First-principles data

Within HSE06 ΔSCF on r²SCAN+rVV10 geometries, a surface Hf atom (bonded to 6 O, and to N of the adsorbate; 1.5 Å below the adsorbate-free surface's top heavy atom) beside intact adsorbed ZrCp(NMe2)3 on hydroxylated monoclinic HfO2(-111), with 2.3 terminal OH and 2.3 bridging OH per nm² (coverage 0.76 per nm²) (remark: its lab check passed, but had no case like this; its calibration, in a metal, may not carry over; less sure for a transition metal in a compound) is found to have a core-level Hf 4f7/2 binding energy (from the vacuum level of the adsorbate-free surface, calibrated to one measured line) of 21.43 eV.
A Hf atom (in C12H30HfN3; bonded to 3 N, and to 2 O of the surface) of the adsorbed product of the step O-H* + Hf(NEt2)4 → O-Hf(NEt2)3* + HNEt2 on silanol-terminated SiO2 (α-cristobalite, (101) face) with 4.9 single ≡Si–OH sites per nm² (surface concentration Γ = 0.61 nm⁻²) was studied in HSE06 ΔSCF on r²SCAN+rVV10 geometries (remark: its lab check passed, but had no case like this; its calibration, in a metal, may not carry over; the product may have lower forms; less sure for a transition metal in a compound), where its core-level Hf 4f7/2 binding energy (from the vacuum level of the adsorbate-free surface, calibrated to one measured line) equals 20.88 eV.